DFT results

amorphous WO3 with 4.1 OH per nm² (a model of tungsten's native oxide) versus amorphous Si3N4 with 4.3 NH2 and 4.3 NH per nm², initial uptake of tris(acetylacetonato)ruthenium with no inhibitor, precursor at 10 Pa by transition-state theory on r²SCAN+rVV10 (no better than guessing on published processes) (remark: this method missed its lab check on sticking probabilities; first steps on ideal surfaces, not a film's selectivity; one patch of a glass that a learned potential made; the slab has a lower form; this approach missed its lab check on selectivity; uptake on oxidised W may be too high) => log₁₀(r(oxidised W)/r(Si<sub>3</sub>N<sub>4</sub>)), T = 150 °C 13.9, log₁₀(r(oxidised W)/r(Si<sub>3</sub>N<sub>4</sub>)), T = 250 °C 11.4, log₁₀(r(oxidised W)/r(Si<sub>3</sub>N<sub>4</sub>)), T = 350 °C 9.6